formula; symmetry; method; result
La4Pd12Pt; Im-3m; r²SCAN; "elastic stiffness C11 165 GPa; elastic stiffness C12 108 GPa; elastic stiffness C44 24.5 GPa"
TiO; P1; r2SCAN+U; "elastic stiffness C11 315 GPa; elastic stiffness C12 96.4 GPa; elastic stiffness C13 60.2 GPa; elastic stiffness C22 308 GPa; elastic stiffness C23 84.5 GPa; elastic stiffness C33 309 GPa"